Simulation summary

## surface-fluorinated monoclinic HfO2(-111) (F areal density 18.3 nm⁻²), one impact of a neutral 75 eV Ar atom, incident along the normal, aimed at a point 0.1 Å from the middle of the widest gap between the top atoms, on a line that passes 1.73 Å from F 1.0 Å above the top and 1.85 Å from F 0.3 Å above the top, slab at 0 K
RPBE on r2SCAN geometries results
remark: not checked against measurements; an atom too slow to escape was removed all the same; one trajectory, not a mean
net energy change of the relaxed slab plus any departed species at rest, relative to the pristine slab and the free projectile: 8.09 eV

## amorphous ternary oxide containing indium and zinc in a mole ratio of 5 to 1, In atom (bonded to 5 O; 3.78 Å from the defect) at interstitial H (charge +1; as a hydroxyl; nearest metals Zn at 2.3 Å, In at 2.4 Å, In at 2.4 Å, In at 2.6 Å and In at 3.7 Å)
HSE06 on r2SCAN geometries results
remark: such values missed their lab check, which had only other elements; a learned potential made the glass; the sign means little, as η is near 1
quadrupole coupling constant C_Q of ¹¹⁵In: 326 MHz

## F-terminated β-Ga2O3(010) (11.6 F/nm²), ligand transfer F* + GeCl4 → Cl* + GeFCl3, which hands Cl to a top Ga atom (originally bonded to 3 F and 2 O), lateral cell area of 1.37 nm²
r2SCAN+rVV10 results
remark: not checked against measurements; the surface is metastable, as it has a lower form
lowest bound-state energy found, referenced to the separated reactants: -1.43 eV

## rutile titania in P4_2/mnm, substitutional Cr impurity at the Ti site (Cr_{Ti}), charge 0, spin 1, about C2 symmetry, nucleus: Ti with 6 O at 1.90 to 2.01 Å, 2.93 Å from the atom with the most spin, mean of 2 alike
DD-PBE0 on HSE06 geometries results
remark: not checked against measurements
⁴⁷Ti quadrupolar coupling constant: -19.9 MHz

## GeS2 in non-crystalline form, reaction S-S + HBr → S-Br + H-S of one molecule with one S-S bond, bond length 2.06 Å at one typical site, S under attack bonded to 1 S and 1 Ge, leaving S to 1 S and 1 Ge, inclined 94° to the bond
transition-state theory on r2SCAN+rVV10 results
remark: not checked against measurements; a learned potential made the glass; no tunnelling or back reaction
log₁₀ A (pre-exponential factor A in s⁻¹, with zero-point correction, 900 °C): 11.9

## amorphous ternary oxide containing indium and zinc in a mole ratio of 1 to 2, O atom (bonded to 4 Zn; 2.88 Å from the defect) at interstitial H (charge -1; as a hydroxyl; nearest metals Zn at 2.7 Å, In at 2.7 Å, Zn at 2.8 Å, Zn at 3.1 Å and Zn at 3.1 Å)
DFT-r2SCAN results
remark: such values missed their lab check; a learned potential made the glass; it may ionize in a larger cell; metals trap two of the electrons, and in HSE06 such forms are almost never as stable as charge +1; includes a lasting rearrangement of the glass
oxygen-17 quadrupolar coupling C_Q: -3.76 MHz
asymmetry η_Q of the quadrupole coupling tensor: 0.40

## corundum (aluminum oxide), substitutional Sc impurity at the Al site (Sc_{Al}), net charge: -1, unpaired electrons: 1
DFT-HSE06 results
d(Sc–O) to the closest O atom: 2.00 angstrom
k_stretch(Sc–O) for the nearest O: 10.8 eV/Å²
interatomic distance r_Sc–O (2nd nearest O): 2.05 angstrom
k_stretch(Sc–O) for the 2nd closest O atom to Sc: 10.0 eV/Å²
distance between Sc and its 3rd closest O neighbor: 2.06 angstrom
Sc–O stretching force constant for the 3rd nearest O atom: 9.0 eV/Å²

## niobium diboride in P6/mmm, bound O–vacancy pair, with the vacancy on the B site,, O coordination: 1 B, incl. E_f(V_B) vs. elemental B, O source: O2 gas
DFT-r2SCAN results
remark: not checked against measurements; the real crystal is probably full of vacancies, unlike this ideal one
solution energy without ZPE correction: 0.84 eV
solution energy E_sol including zero-point energy: 0.87 eV

## Pca2₁ HfO2 with Si on 3.12% and Ce on 3.12% of the cation sites, unstressed, a single quasi-random Hf30SiCeO64 supercell, uniform P reversal in which polar and spacer layers trade places
DFT-PBEsol results
remark: not checked against measurements
end-point energy difference of the switching path (final minus initial) at fixed dopant arrangement: 1.5 meV per formula unit
P_s along c (ΔP/2): 48.3 μC/cm2

## Pmc2₁ MgZnO2 with an Si-for-Zn substitution level of 3.12% (6.6×10²⁰ cm⁻³), non-SOC calculation, ordered alloy host at its undoped r2SCAN lattice constants, periodic neutral impurity array
TASK on r2SCAN geometries results
remark: the same calculation in HSE06 missed its lab check
m*_opt along a (rigid-band model of the undoped host at the same electron density): 0.502 m0
rigid-band electron optical mass along [010] of the dopant-free host at the same carrier concentration: 0.531 m0
m_opt,∥c (undoped host, RBA, matched electron concentration): 0.513 m0

## polar orthorhombic Hf0.5Zr0.5O2 with Sn substituting for 6.25% of the cations, film orientation (111), biaxial strain +2%, one Hf15Zr15Sn2O64 SQS, switching path: uniform, via tetragonal
DFT-r2SCAN results
remark: not checked against measurements
energy barrier for polarization reversal: 46.5 meV per formula unit
end-point energy difference of the switching path (final minus initial) at fixed dopant arrangement: 5.6 meV per formula unit
P_s along c (ΔP/2): 41.8 μC/cm2

## gas-phase ion-pair formation e⁻ + MnCp(CO)2(PF3) → MnCp(CO)2⁺ + PF3⁻ + e⁻
PBE0-D3(BJ)//ωB97X-D3(BJ) results
remark: not checked against measurements; the double hybrid and the other functionals disagree; a ground state's spin is unsure
thermochemical onset at 0 K: 8.87 eV